Simulation summary

formula & space group & system & theory & remark & result \\
\hline
an isolated pair of neutral K and Xe atoms & - & lowest electronic state found, the interaction energy over the bare nuclei's repulsion & scalar-relativistic r2SCAN & not checked against measurements & screening function φ(3.25 Å) 4.1e-05; screening function φ(3.5 Å) 2.21e-05; screening function φ(3.75 Å) 1.26e-05 \\
gold & Fm-3m & Ru substituting for Au at an intrinsic stacking fault (ISF) on (111) & DFT (r2SCAN) & - & Q$_{Bader}$(Ru), site nearest the fault plane 0.46 e; nearest-neighbour distance of Ru at the site closest to the fault plane 2.88 Å; Bader charge of Ru far from the fault 0.46 e; nearest-neighbor distance of Ru far from the fault 2.88 Å; relaxation volume far from the fault -2.6 Å³ \\
a-HfO$_2$ with an OH site density of 6.7 sites/nm² & - & reaction OH* + BuCCH → C6H9* + H2O (BuCCH = 1-hexyne), 1.19 nm² cell & optB88-vdW//r2SCAN+rVV10 & r2SCAN+rVV10 missed its lab check on barriers; one patch of a glass that a learned potential made & barrier height measured from the adsorbed state 1.11 eV; transition-state level, with the zero of energy at the separated reactants 0.03 eV \\
gas-phase ion-pair formation e⁻ + In(vinyl) → In⁺ + C2H3⁻ + e⁻ & - & - & r2SCAN-D4//ωB97X-D3(BJ) & not checked against measurements & thermochemical threshold at 0 K 7.83 eV \\
Ru(0001) (clean surface) & - & reaction MoCl5 → MoCl5* (between the inhibitors) at a full inhibitor layer of butanal (bound by butanal → C4H7O* + ½ H2; 3.8 per nm²), 1.57 nm² cell & optB88-vdW//r2SCAN+rVV10 & not checked against measurements; the adsorbed precursor is ionized, so this holds only at about one per cell; the top may be a constrained point on the way into the layer & barrier height measured from the adsorbed state 0.18 eV \\
amorphous InGaZnO4 of low density (4.75 g/cm³) & - & O atom (bonded to 2 In and 1 Ga at 1.85 to 2.15 Å), defect-free, quenched sample 5 & r2SCAN with semicore states & such values missed their lab check; a learned potential made the glass & nuclear quadrupole coupling constant C_Q of ¹⁷O 4.73 MHz \\
gas-phase dissociative ionization e⁻ + LaCl2(NMe2) → LaCl(NMe2)⁺ + Cl + 2 e⁻ & - & - & B2GP-PLYP-D3(BJ)//ωB97X-D3(BJ) & not checked against measurements & thermochemical threshold at 0 K 10.51 eV \\
dimolybdenum carbide & Pbcn & r2SCAN structure, axes a < c < b & LAK & - & v$_F$ (Fermi-surface average) 4.72 ×10⁵ m/s \\
transition state in the aqueous oxidation of the Si-Si bond of Si(OH)3-SiH3 (a cluster model of silicon) by ClO⁻ & - & 3 further explicit waters, etchant at 1 mol/L, one-step oxidation; at this point: 2 Si-O bonds form, Si-Si breaks and O-Cl breaks & B3LYP-D4/C-PCM & - & r(Si–Si_leaving) 2.349 Å; imaginary-mode frequency ν$_i$ (magnitude) 128 cm⁻¹; length of the partially formed Si-O bond 2.299 Å; bond angle between the attacking and departing groups 79 ° \\
L12 Pt$_3$In & Pm-3m & - & RPBE + Boltzmann transport with electron-phonon scattering & the same calculation in r2SCAN missed its lab check on Hall coefficients for a constant mean free path & ordinary Hall coefficient for ω$_{cτ}$ ≪ 1 at 295 K (R$_H$ < 0 for electrons) 3.81 ×10⁻¹⁰ m³/C; phonon-limited μ$_H$(295 K) 16 cm2/V·s \\
W(110) (clean surface) & - & Mo(CO)6 adsorbed on a full inhibitor layer of N,N-dimethylaniline (bound by PhNMe2 → C8H10N* + ½ H2; 2.0 per nm²), less one molecule per cell,, 1.48 nm² cell, gas at 10 Pa & transition-state theory on optB88-vdW//r2SCAN+rVV10 & not checked against measurements; the adsorbed molecule has taken so much charge that it has all but reacted; with estimated vibrations & log10 θ$_{eq}$ of the intact molecule at 250 °C, neglecting reactions 0.0 \\
Al & Fm-3m & in shear on (110) along [001], other stresses relaxed & RPBE & the same calculation in r2SCAN missed its lab check; in r2SCAN an instability sets in before the peak & theoretical shear strength at the first true-stress peak 7.43 GPa \\
AlN (wurtzite), Zn content 16.7% and Hf content 16.7% of cation sites & - & (0001) film at +3% biaxial strain, one quasi-random Al32Zn8Hf8N48 cell & DFT (LDA) & the same calculation in HSE06 missed its lab check & computed bandgap energy (counting any defect levels) 1.9 eV \\
gaseous Ir(acac)(cod) & - & name: (acetylacetonato)(1,5-cyclooctadiene)iridium & ωB97X-D3(BJ) & - & distance from central Ir to ligand O 2.058 Å; smallest iridium–carbon internuclear separation (central atom to ligand) 2.080 Å; max. central atom-ligand distance d(Ir-C) 2.095 Å; oxygen–iridium–oxygen angle 91 °; O-Ir-cod angle 135 degrees \\
Sn vacancy in free-standing puckered monolayer SnS & - & - & r2SCAN+rVV10 & an unsure charge correction; such values missed their lab check & (2+/0) transition level above the valence band -0.15 eV; (2+/0) transition level below the conduction band 2.02 eV; defect level ε(+2/0) with respect to the vacuum level -5.11 eV \\
an isolated pair of neutral Ca and Ta atoms & - & lowest electronic state found, relative to the separate atoms & scalar-relativistic ωB97M-V & not checked against measurements & pair interaction energy at an interatomic distance of 0.3 Å 8335.3 eV; pair interaction energy at an interatomic distance of 0.35 Å 5559.8 eV; pair interaction energy at an interatomic distance of 0.4 Å 3816.3 eV; pair interaction energy at an interatomic distance of 0.45 Å 2666.2 eV; pair interaction energy at an interatomic distance of 0.5 Å 1907.0 eV; pair interaction energy at an interatomic distance of 0.6 Å 1048.2 eV \\
gaseous Zr(OiPr) & - & name: isopropoxozirconium & ωB97X-D3(BJ) & - & zirconium–oxygen distance 1.857 Å \\
B1-phase AlN with Ca occupying 16.7% and Hf occupying 16.7% of cation sites & - & stress-free, one quasi-random Al32Ca8Hf8N48 cell & r2SCAN+rVV10 & this method missed its lab check & relative energy with respect to the wurtzite phase 216.4 meV per formula unit \\
amorphous oxide with a metal composition of In:Ga:Zn = 4:1:1 & - & O atom (neighbours Ga at 1.94 Å (which has 5 O), Zn at 2.05 Å (4 O), In at 2.21 Å (5 O), In at 2.23 Å (6 O); 2.57 Å from the defect) at an O vacancy (charge +2; the missing O was bonded to 3 In and 1 Zn; nearest metals Zn at 2.1 Å, In at 2.4 Å, In at 2.7 Å, In at 2.8 Å and Ga at 3.2 Å) & LAK on r2SCAN geometries & such values missed their lab check; a learned potential made the glass; includes a lasting rearrangement of the glass & nuclear quadrupole coupling constant C_Q of ¹⁷O 3.24 MHz; η (EFG) 0.55 \\
rhombohedral LAO & R-3c & missing La atom (VLa), charge -3, atom: O with 2 Al at 1.86 to 1.87 Å and 3 La at 2.59 to 2.66 Å, 2.7 Å from the defect & PBEsol ΔSCF on r2SCAN geometries & such values missed their lab check & change in oxygen 1s binding energy from its perfect-crystal value -0.57 eV \\
SiF$_3$ on the hydroxylated (0001) face of alpha-phase Al$_2$O$_3$ bearing 15.3 bridging OH nm⁻² & - & coverage 0.73 per nm², intact & r2SCAN+rVV10 & not checked against measurements & ΔE$_{ads}$ (negative means binding) -0.99 eV \\
aqueous-phase scission by H$_3$PO$_4$ of the Al–O linkage in the [Al(OH)$_3$–OSi(OH)$_3$]⁻ cluster representing a silicate of aluminum & - & 3 further explicit waters, etchant at 1 mol/L, a path on which the metal first binds the new group & PBE0-D3(BJ)/SMD//B3LYP-D4 & this method missed its lab check; includes the metal's uptake of water; the metal may hold too few waters; forms with a further bridge, which can be much lower, were left out & Gibbs energy change ΔG for forming the prereaction complex from the separated reactants at 25 °C -20.7 kJ/mol; G$_{rel}$ of the 1st TS (forming Al–O bond, 25 °C, zero at separated reactants) 4.6 kJ/mol; free energy of intermediate 1 (bond not yet cleaved, new ligand other than water bound to the metal) at 25 °C with respect to the separated reactants -56.1 kJ/mol; relative Gibbs energy of TS2 (2 H transfers, 25 °C, separated reactants = 0) -9.1 kJ/mol; Gibbs energy of the 2nd intermediate with respect to the infinitely separated reactants at 25 °C (bond retained, new group other than water coordinated to the metal) -15.9 kJ/mol; ΔG(separated reactants → Al-O cleavage TS3) at 25 °C -7.8 kJ/mol \\
Ce-doped o-HfO$_2$ (Pca2₁) at 12.5% of the cation sites, with the dopants layered in successive adjacent cation planes perpendicular to b & - & stress-free, Hf28Ce4O64 cell & r2SCAN+rVV10 & - & cell volume normalised by the number of cation sites 34.13 Å³; mean polar displacement of the anions from their fluorite sites 0.266 Å \\
IrI(CO)⁺ + CO + 2e⁻ channel in electron ionization of gas-phase IrI(CO)$_2$ & - & - & r2SCAN-D4//ωB97X-D3(BJ) & not checked against measurements & thermochemical threshold at 0 K 11.43 eV \\
an adlayer of CH on Ru/Si-terminated CsCl-type RuSi(110) & - & 0.97 nm² cell & rev-vdW-DF2 & - & work function Φ at 1.0 nm⁻² 5.02 eV; q$_{Bader}$ per adsorbate (average, 1.0 nm⁻²) -1.06 e; work function Φ at 4.1 nm⁻² 4.74 eV; q$_{Bader}$ per adsorbate (average, 4.1 nm⁻²) -1.06 e; work function Φ at 6.2 nm⁻² 4.43 eV; q$_{Bader}$ per adsorbate (average, 6.2 nm⁻²) -1.23 e \\
amorphous oxide with a metal composition of In:Ga:Zn = 2:2:1 & - & Ga atom (bonded to 5 O; 3.48 Å from the defect) at interstitial H (charge -1; as a hydroxyl; nearest metals Ga at 2.4 Å, Zn at 2.6 Å, Zn at 2.6 Å, In at 2.8 Å and Ga at 2.9 Å) & HSE06 on r2SCAN geometries & such values missed their lab check; a learned potential made the glass; it may ionize in a larger cell; metals trap two of the electrons, and in HSE06 such forms are almost never as stable as charge +1 & ⁷¹Ga NMR quadrupolar coupling parameter C_Q -26.5 MHz \\
Mo/o-Hf$_{0.5}$Zr$_{0.5}$O$_2$/Mo stack in short circuit ((001)-oriented Pca2_1 film, (110)-oriented metal) & - & 8 cation planes thick, ordered alloy, bcc Mo strained to fit the film, abrupt single-domain model, polarization counted from cubic fluorite, polarized from bottom to top, with one O vacancy between cation planes 5 and 6 from the bottom, on a site that is threefold in the bulk, one per 79 Å², neutral cell, planes counted from the interface that the polarization points away from & r2SCAN+rVV10 & not checked against measurements; the defect is spread over several sites & g(E$_F$) for cation layer 7 0.013 per eV per cation; g(E$_F$) for cation layer 8 0.17 per eV per cation \\
bare Si(100), with buckled dimers (p(2×2)) & - & N atom (in C9H24HfN3; bonded to 2 C and Hf, and to Si of the surface) of the adsorbed product of the step Hf(NEtMe)4 → Hf(NEtMe)3* + NEtMe*, coverage 0.85 per nm² & r2SCAN ΔSCF on r2SCAN+rVV10 geometries & its lab check passed, but had no case like this; the product may have lower forms & N 1s core ionization energy (relative to the vacuum level of the surface with no adsorbate, calibrated using one experimental peak) 404.41 eV \\
bare Si0.5Ge0.5(100), with buckled dimers (p(2×2)) versus amorphous SiO2 with 4.1 OH per nm² & - & initial uptake of methylsilane with no inhibitor, precursor at 10 Pa & transition-state theory on r2SCAN+rVV10 (no better than guessing on published processes) & this method missed its lab check on sticking probabilities; first steps on ideal surfaces, not a film's selectivity; one patch of a glass that a learned potential made; the limits are for a further step that takes 1 s or no time; the slab has a lower form; this approach missed its lab check on selectivity & common logarithm of the uptake rate on the bare SiGe surface normalized to that on SiO$_2$ (lower limit, 500 °C) 6.8; common logarithm of the uptake rate on the bare SiGe surface normalized to that on SiO$_2$ (lower limit, 600 °C) 4.7; upper bound on log₁₀[r$_{uptake}$(bare SiGe)/r$_{uptake}$(SiO$_2$)] at T = 500 °C 8.1; upper bound on log₁₀[r$_{uptake}$(bare SiGe)/r$_{uptake}$(SiO$_2$)] at T = 600 °C 7.3 \\
aqueous [AlF4(H2O)2]⁻ & - & octahedral, singlet & ωB97M-V/SMD//B3LYP-D4 with no outer waters & - & IAO net charge q(Al) 1.53 e; mean IAO partial charge on the F ligands -0.71 e; mean IAO charge of the aqua ligands 0.16 e; most positive H atomic charge (IAO) 0.431 e \\
Ni3Sb & Pmmn & with the a axis shorter than b & hybrid DFT (HSE06) & not checked against measurements; this method has a lower state, which isn't used & Sharvin conductance per unit area through the (111) plane 0.908 ×10¹⁵ S/m²; ballistic conductance per area, mean over all planes 0.885 ×10¹⁵ S/m² \\
H located at the Σ7 (321)[-111] symmetrical tilt grain boundary in body-centred cubic Mo & - & one solute atom per 0.93 nm² & DFT-PBEsol & only its sign in r2SCAN was checked against measurements & free-surface minus interface segregation energy per solute atom (Rice-Wang, negative = embrittling), with the most stable site on either fracture surface -0.55 eV \\